Mn3As [Cmcm] by r2SCAN => formation energy per atom -0.28 eV atom⁻¹
TeSe2 [R-3m], electrons by HSE06 + SOC => Seebeck coefficient S at T = 900 K and doping concentration 1e+18 cm⁻³ -80 μV K⁻¹, Seebeck coefficient S at T = 900 K and doping concentration 1e+19 cm⁻³ -153 μV K⁻¹, Seebeck coefficient S at T = 900 K and doping concentration 1e+20 cm⁻³ -124 μV K⁻¹